With HSE06 ΔSCF on r2SCAN geometries, we obtain for O_i–O_i in monoclinic ZrO2 (charge +2, atom: Zr with 8 O at 2.08 to 2.35 Å, 2.2 Å from the defect) (remark: such values missed their lab check, which had only other elements) a Zr 3d core-electron binding energy shift (ΔCEBE) relative to the pristine lattice of 0.67 eV.